With r2SCAN meta-GGA, we obtain for HfTi4N in C2/c a K0 of 141 GPa. Calculations on layered hexagonal AlN with r2SCAN meta-GGA yield a K0 of 225 GPa. Measurements on AlN (wurtzite, P63mc) find a bulk modulus of 210 GPa (300 K). Calculations on HfTa2N4H2 in P-3m1 with GGA-PBEsol yield a K0 of 109 GPa. With r2SCAN+U, we obtain for YFeInO4 in Cm a K0 of 147 GPa.